First-principles data

formula	space group	case	functional	surface energy γ [J/m^2]
In$_{5}$YLa$_{4}$(110) slab	#123	slab thickness = 10.8 Å	PET-OMat-S (machine-learned potential)	0.71
PdCo$_{5}$(10$\bar{1}$0) slab	#164	slab thickness = 6.6 Å	SevenNet-l3i5 (machine-learned potential)	2.22